Computed values

With r2SCAN-D4//ωB97X-D3(BJ), we obtain for the gas-phase ion-pair formation e⁻ + AlH(NMe2)2 → Al(NMe2)2⁺ + H⁻ + e⁻ (remark: not checked against measurements) a thermochemical threshold at 0 K of 9.26 eV. Calculations on the gas-phase dissociative ionization e⁻ + GeF(OH)2 → GeF(OH) + OH⁺ + 2 e⁻ with PBE0-D3(BJ)//ωB97X-D3(BJ) (remark: not checked against measurements) yield a thermochemical threshold at 0 K of 14.94 eV. Calculations on the gas-phase dissociative ionization e⁻ + NEt → C2H5 + N⁺ + 2 e⁻ (parent molecule: ethylnitrene) with ωB97M-V//ωB97X-D3(BJ) (remark: not checked against measurements) yield a thermochemical threshold at 0 K of 17.71 eV. Calculations on dissociative electron attachment to gas-phase AsH(SiH$_3$) yielding As(SiH$_3$)⁻ + H with ωB97M-V//ωB97X-D3(BJ) (remark: not checked against measurements) yield a thermochemical threshold at 0 K of 1.35 eV. With ωB97M-V//ωB97X-D3(BJ), we obtain for the gas-phase ion-pair formation e⁻ + Si(nPr)(OMe) → Si(nPr)⁺ + OCH3⁻ + e⁻ (remark: not checked against measurements) a thermochemical threshold at 0 K of 9.68 eV. Calculations on the polar dissociation of an isolated ZrCl(NH$_2$)$_3$ molecule to ZrCl(NH$_2$)$_2$⁺ and NH$_2$⁻ by electron impact with CCSD(T)//ωB97X-D3(BJ) (remark: not checked against measurements) yield a thermochemical threshold at 0 K of 10.03 eV. With ωB97M-V//ωB97X-D3(BJ), we obtain for the gas-phase dissociative ionization e⁻ + GeCl2(thf) → GeCl2 + THF⁺ + 2 e⁻ (thf: tetrahydrofuran) (remark: not checked against measurements) a thermochemical threshold at 0 K of 10.04 eV. Calculations on the gas-phase dissociative ionization e⁻ + SiHMe2Cl → SiMe2Cl⁺ + H + 2 e⁻ with r2SCAN-D4//ωB97X-D3(BJ) (remark: not checked against measurements) yield a thermochemical threshold at 0 K of 10.57 eV. With PBE0-D3(BJ)//ωB97X-D3(BJ), we obtain for the gas-phase dissociative ionization e⁻ + HfF4(OMe2) → HfF4 + Me2O⁺ + 2 e⁻ (remark: not checked against measurements) a thermochemical threshold at 0 K of 10.40 eV. Calculations on dissociative electron attachment to gas-phase CFBr$_2$I yielding CFBr$_2$⁻ + I with ωB97M-V//ωB97X-D3(BJ) (remark: not checked against measurements) yield a thermochemical threshold at 0 K of -0.52 eV. Calculations on the gas-phase ion-pair formation e⁻ + Nb(NtBu)F3 → NbF3⁻ + NtBu⁺ (rearranged) + e⁻ with r2SCAN-D4//ωB97X-D3(BJ) (remark: not checked against measurements; a ground state's spin is unsure) yield a thermochemical threshold at 0 K of 10.61 eV. With ωB97M-V//ωB97X-D3(BJ), we obtain for the gas-phase dissociative electron attachment e⁻ + Cr(acac) → Cr⁻ + acac (acac: acetylacetonato) (remark: not checked against measurements) a thermochemical threshold at 0 K of 2.92 eV. With PBE0-D3(BJ)//ωB97X-D3(BJ), we obtain for the gas-phase dissociative ionization e⁻ + Si(iPr)4 → Si(iPr)3⁺ + iPr + 2 e⁻ (remark: not checked against measurements) a thermochemical threshold at 0 K of 9.14 eV. With B2GP-PLYP-D3(BJ)//ωB97X-D3(BJ), we obtain for dissociative electron attachment to gas-phase Al2Cl6 yielding AlCl3⁻ + AlCl3 (remark: not checked against measurements) a thermochemical threshold at 0 K of 0.07 eV. Calculations on the dipolar dissociation (DD) channel e⁻ + AuBr$_2$ → Br⁻ + [AuBr]⁺ + e⁻ (gas phase) with ωB97M-V//ωB97X-D3(BJ) (remark: not checked against measurements) yield a thermochemical threshold at 0 K of 8.37 eV. With B2GP-PLYP-D3(BJ)//ωB97X-D3(BJ), we obtain for the dissociation of an isolated SiOF(OH) molecule into SiF(OH) and O⁻ upon capture of a free electron (remark: not checked against measurements) a thermochemical threshold at 0 K of 4.10 eV. Calculations on the gas-phase dissociative ionization e⁻ + NbFCl3 → NbCl3⁺ + F + 2 e⁻ with ωB97M-V//ωB97X-D3(BJ) (remark: not checked against measurements) yield a thermochemical threshold at 0 K of 13.65 eV. Calculations on the gas-phase dissociative electron attachment e⁻ + GaH(OMe)2 → Ga(OMe)2⁻ + H with r2SCAN-D4//ωB97X-D3(BJ) (remark: not checked against measurements) yield a thermochemical threshold at 0 K of 1.15 eV. With ωB97M-V//ωB97X-D3(BJ), we obtain for the gas-phase EI fragmentation AsO$_2$I + e⁻ → [AsOI]⁺ + O + 2e⁻ (remark: not checked against measurements) a thermochemical threshold at 0 K of 12.29 eV. Calculations on the gas-phase dissociative electron attachment e⁻ + TeO → Te + O⁻ with B2GP-PLYP-D3(BJ)//ωB97X-D3(BJ) (remark: not checked against measurements) yield a thermochemical threshold at 0 K of 2.34 eV. With B2GP-PLYP-D3(BJ)//ωB97X-D3(BJ), we obtain for the gas-phase dissociative ionization e⁻ + PdCp(OH) → Pd(OH) + Cp⁺ + 2 e⁻ (remark: not checked against measurements; a ground state's spin is unsure) a thermochemical threshold at 0 K of 10.57 eV. Calculations on the gas-phase dissociative electron attachment e⁻ + W(OMe) → W + OCH3⁻ with CCSD(T)//ωB97X-D3(BJ) (remark: not checked against measurements; includes a large, rough spin-orbit shift; a ground state's spin is unsure) yield a thermochemical threshold at 0 K of 2.51 eV. With B2GP-PLYP-D3(BJ)//ωB97X-D3(BJ), we obtain for the gas-phase ion-pair formation e⁻ + HfCl(OMe)2 → Hf(OMe)2⁺ + Cl⁻ + e⁻ (remark: not checked against measurements) a thermochemical threshold at 0 K of 7.72 eV. Calculations on the gas-phase dissociative ionization e⁻ + GaMe(vinyl) → GaMe⁺ + C2H3 + 2 e⁻ with CCSD(T)//ωB97X-D3(BJ) (remark: not checked against measurements) yield a thermochemical threshold at 0 K of 9.62 eV. Calculations on the gas-phase ion-pair formation e⁻ + B(O)Me → BO⁻ + CH3⁺ + e⁻ with r2SCAN-D4//ωB97X-D3(BJ) (remark: not checked against measurements) yield a thermochemical threshold at 0 K of 12.44 eV. Calculations on the gas-phase dissociative electron attachment e⁻ + MoCl(OH) → MoCl⁻ + OH with PBE0-D3(BJ)//ωB97X-D3(BJ) (remark: not checked against measurements; a ground state's spin is unsure) yield a thermochemical threshold at 0 K of 2.79 eV. Calculations on the gas-phase dissociative electron attachment e⁻ + Si2Me6 → SiMe2(SiMe3)⁻ + CH3 with r2SCAN-D4//ωB97X-D3(BJ) (remark: not checked against measurements) yield a thermochemical threshold at 0 K of 2.46 eV. With r2SCAN-D4//ωB97X-D3(BJ), we obtain for the gas-phase dissociative electron attachment e⁻ + Ta(tBu)F4 → Ta(tBu)F3⁻ + F (remark: not checked against measurements) a thermochemical threshold at 0 K of 5.27 eV. Calculations on dissociative electron attachment to gas-phase PtOCl yielding PtCl⁻ + O with ωB97M-V//ωB97X-D3(BJ) (remark: not checked against measurements; a ground state's spin is unsure; spin-contaminated) yield a thermochemical threshold at 0 K of 1.57 eV. With r2SCAN-D4//ωB97X-D3(BJ), we obtain for dissociative electron ionisation of an isolated SnH molecule into Sn⁺, neutral H and 2 outgoing electrons (remark: not checked against measurements) a thermochemical threshold at 0 K of 9.78 eV. With PBE0-D3(BJ)//ωB97X-D3(BJ), we obtain for H⁺ fragment ion production via e⁻ + CF$_3$CHFCHF$_2$ → CHF$_2$CFCF$_3$ + H⁺ + 2e⁻ in the gas phase (parent molecule: 1,1,1,2,3,3-hexafluoropropane) a thermochemical threshold at 0 K of 17.73 eV. With CCSD(T)//ωB97X-D3(BJ), we obtain for the dipolar dissociation (DD) channel e⁻ + AlH$_3$ → H⁻ + [AlH$_2$]⁺ + e⁻ (gas phase) (remark: not checked against measurements) a thermochemical threshold at 0 K of 9.97 eV.